Calculated properties

compound; case; method; remark; ⁶⁷Zn quadrupolar coupling constant C_Q [MHz]; EFG asymmetry parameter η
amorphous Ga-Zn oxide (Ga:Zn = 1:5); "Zn atom (bonded to 4 O; 3.90 Å from the defect) at an O vacancy holding two H (charge +2; as one H on metal and a hydroxyl; the missing O was bonded to 4 Zn; nearest metals Zn at 1.9 Å, Zn at 1.9 Å, Zn at 2.3 Å, Zn at 2.9 Å and Zn at 3.1 Å)"; r²SCAN; "such values missed their lab check; a learned potential made the glass"; -42.3; 0.40